Calculated properties

[r²SCAN] a-InGaZnO4 (cooling rate 3 K/ps), Ga atom (bonded to 4 O; 3.87 Å from the defect) (the lower in coupling of 2 such) at interstitial H (charge -1; as H on metal; nearest metals Zn at 1.8 Å, In at 1.9 Å, Zn at 2.5 Å, In at 3.4 Å and Zn at 3.5 Å) (remark: such values missed their lab check; a learned potential made the glass; usually not the lowest form at this charge; includes a lasting rearrangement of the glass; the sign means little, as η is near 1): NQCC C_Q for Ga-71 = -17.2 MHz, ηQ = 0.92